First-principles data

TaNbCo2Si2 in P-4m2 by DFT-PBEsol (remark: doubtful) => static dielectric constant ε$_{0}$ 31.1
LaNiSb in P63/mmc by DFT-HSE06 => DOS within ~0.2 eV of E$_{F}$ 0.250 states/eV per atom
In$_{2}$SeBr$_{4}$ in #139 by DFT-PBEsol => lowest zone-center optical phonon frequency (negative if imaginary) 24.68 1/cm
SnPb4S2Se3 in Imm2 by DFT-r2SCAN (remark: doubtful: the cell and its end members may not have kept one structure) => E$_{mix}$ (ref. Pb$_{5}$S$_{2}$Se$_{3}$ and Sn$_{5}$S$_{2}$Se$_{3}$, both Immm) 5.383 meV/atom